* Zn interstitial in a-Ir$_{45}$Ta$_{55}$, relaxed from the largest voids, mean over sites: r2SCAN (remark: a learned potential made the glass) Bader charge of Zn at the transition state of the easiest hop -0.16 e, volume of the Bader basin of Zn at the easiest hop's saddle 12.9 Å³, magnetic moment of Zn at the easiest hop's saddle 0 Bohr magnetons, nearest-neighbor distance of Zn at the saddle point of the lowest-barrier hop 2.42 Å
* IrO2 (P42/mnm), interstitial Zn: r2SCAN partial charge on zinc from Bader analysis 1.27 e, magnetic moment on the Zn atom 0 Bohr magnetons, Ω$_{rel}$ 11.5 Å³, nearest Zn–O separation 1.95 Å, nearest Zn–Ir separation 2.51 Å
* an extra Zn atom in amorphous W64B20N16, relaxed from the largest voids, mean over sites: r2SCAN (remark: a learned potential made the glass) electrons lost by Zn at its resting site (Bader analysis) 0.23 e, volume of the Bader basin of Zn at its resting site 10.8 Å³, μ(Zn) at the equilibrium site 0 Bohr magnetons, d$_{NN}$ of Zn at its relaxed site 2.03 Å
* amorphous InGaZnO$_{4}$ surface with OH at an areal density of 6.9 nm⁻², surface Zn atom (bonded to 4 O; 2.6 Å below the adsorbate-free surface's top heavy atom) beside reacted Zr(NEtMe)4 (turned into C12H33N4Zr (with H from the slab, on Ga and O)), coverage 0.43 per nm²: r2SCAN on r2SCAN+rVV10 geometries (remark: one small patch, and a learned potential made the glass; the surface is metastable, as it has a lower form; other products may be lower) Q$_{Bader}$ of Zn (ground state) 1.31 e, atoms-in-molecules (AIM) charge on Zn with the core vacancy present and its charge counted 1.90 e
* TiTaN2 (I41/amd), Zn migration by the vacancy mechanism, an ordered alloy, on N's site, paired with a vacancy of N: r2SCAN Bader charge on Zn at the saddle point -0.65 e, Zn magnetic moment at the saddle point 0 Bohr magnetons, transition-state relaxation volume 14.1 Å³, shortest Zn–N separation in the transition-state geometry 1.86 Å, shortest Zn–Ti separation in the transition-state geometry 2.35 Å, shortest Zn–Ta separation in the transition-state geometry 2.36 Å
* zincblende ZnS (No. 216), chlorine dopant on a sulfur site paired with the hydrogen interstitial, charge 0: r2SCAN 2-atom average of the Zn net atomic charge (Bader) at 1.9 Å from the defect center 0.95 e, 2-atom average of the Zn net atomic charge (Bader) at 3.1 Å from the defect center 0.97 e, 4-atom average of the S net atomic charge (Bader) at 3.5 Å from the defect center -0.93 e, 2-atom average of the Zn net atomic charge (Bader) at 3.9 Å from the defect center 0.95 e, 3-atom average of the S net atomic charge (Bader) at 4.4 Å from the defect center -0.93 e, atoms-in-molecules (AIM) charge of one sulfur atom 4.7 Å from the defect's center -0.94 e